| crystal | space group | case | experimental value | theory | remark | result |
|---|---|---|---|---|---|---|
| cubic F₆ScW | #225 | - | - | DFT (LDA) | doubtful: a missing or small moment may come from starting with too little spin, or none | density of states within about 0.4 eV of the Fermi level 0.906 states/eV per atom |
| orthorhombic Br₂Cl₃Cs₂HfI | #42 | - | - | DFT-PBEsol | doubtful | electron effective mass 1.36 m_e |
| Sr3Mg2Zn7 | C2/m | (100) surface, 9.3 Å film | - | hybrid DFT (HSE06) | - | calculated band gap 0.00 eV |
| tetragonal Cu₄Nb₅Si₄ | #87 | silver replacing copper, substitution level 1/12 | - | r2SCAN+SOC | - | substitution energy 1.08 eV |
| tetragonal Al₁₂Mo₂NbTi | #139 | neutral nitrogen in an interstitial position, 32-atom supercell | - | DFT (r2SCAN) | - | density of states within about 0.4 eV of the Fermi level 0.278 states/eV per atom |
| tetragonal CrIr(110) slab | #123 | film 9.3 angstroms in thickness | - | DFT (r2SCAN) | doubtful: the run may have ended in a false, metastable or unconverged electronic or spin state | spin polarisation near the Fermi level 26.07 %; largest spin moment on one atom 3.169 μB |
| rhombohedral InGaZnO₄ (indium gallium zinc oxide) | #160 | antimony replacing indium, substitution level 1/4 | undoped InGaZnO4 (R-3m): band gap 3.5 eV (single crystal) | hybrid DFT (HSE06) | - | calculated widest gap near the Fermi level 1.656 eV; calculated gap between filled and empty levels 1.656 eV |
| trigonal Cr₃N₆NbTi₂ | #156 | - | - | DFT (r2SCAN) | - | density of states within about 0.4 eV of the Fermi level 0.262 states/eV per atom; spin polarisation near the Fermi level -28.60 %; largest spin moment on one atom 2.532 μB |
| tetragonal Mn₃Nb₂Ta | #123 | neutral niobium antisite on the tantalum site, 24-atom supercell | - | MS1 | - | density of states within about 0.4 eV of the Fermi level 0.332 states/eV per atom |
| tetragonal Pt₃V₂(110) slab | #139 | film 7.6 angstroms in thickness | - | hybrid DFT (HSE06) | - | calculated band gap 0.00 eV |
| Fe3Al | I4/mmm | - | - | SevenNet-0 (machine-learned potential) | - | volume 11.8 Å³/atom |
| CrFe5Ni6 | C2/m | - | - | BEEF-vdW | doubtful | calculated band gap 0.00 eV |
| SnSi2As4 | P-42m | neutral Si interstitial, 28-atom cell | - | DFT (r2SCAN) | - | largest shift of a host atom 1.806 Å |
| tetragonal Pt₅Zr₃ | #123 | scandium replacing zirconium (14-fold site), substitution level 1/12 | - | DFT-PBEsol | - | density of states within about 0.4 eV of the Fermi level 0.471 states/eV per atom |
| monoclinic BiGaO₃(001) slab | #14 | film 7.5 angstroms in thickness | - | HISS+SOC | - | electron affinity 2.45 eV |
| Zr3Nb2TaGe4 | P2/m | - | - | SevenNet-l3i5 (machine-learned potential) | - | volume 18.3 Å³/atom |